A surface O atom (bonded to 2 Ga, and to Sn of the adsorbate; 1.6 Å below the adsorbate-free surface's top heavy atom) beside the adsorbed product of the step O-SnBr3* + H2O → O-SnBr2(OH)* + HBr (earlier: SnBr4 binds at O-H and loses Br as HBr) on amorphous InGaZnO4 with 6.9 OH per nm² (coverage 0.86 per nm²) was studied in r2SCAN+rVV10 (remark: one small patch, and a learned potential made the glass; the surface is metastable, as it has a lower form; the product may have lower forms), where its smallest bond length d(O–Ga) equals 1.81 Å, its maximum O–Ga bond length equals 1.87 Å and its r(O_surf–Sn_ads) equals 2.13 Å.